Calculated properties

[ωB97M-V/SMD//B3LYP-D4 with 12 explicit outer waters and a learned potential's vibrations] aqueous conversion of [BaF(OH)(H2O)4] (octahedral, singlet) to [BaF(OH)(H2O)6] (dodecahedral, singlet), equation balanced using liquid H2O (remark: not checked against measurements; unsure by about 10 kJ/mol): ΔG° at 25 °C = 7.0 kJ mol⁻¹
[r2SCAN] nitrogen on the oxygen site with added hydrogen near the interface of a-Al2O3 on a-InGaZnO4, depth in a-InGaZnO4 = 2.7 Å, relative to interface 2 (remark: one site in one model; a metastable level in HSE06; the glass itself may hold the carrier; the passivant doesn't stay bonded at the defect; a nearby site is lower; a lower state of another sort isn't counted; includes a wider rearrangement of the stack; an unsure charge correction; the same calculation in HSE06 missed its lab check): ε(+6/+5) − E_VBM, a-InGaZnO4 = 0.91 eV, ε(+5/+4) − E_VBM, a-InGaZnO4 = 0.76 eV